DFT results

Compound & Symmetry & Theory & Mean separation ⟨d⟩ between hydrogen and its 2 closest neighbors [Å] \\
\hline
orthorhombic K$_{2}$V$_{2}$HF$_{3}$Cl$_{4}$ & Fmmm, orthorhombic & DFT-PBEsol & 1.819 \\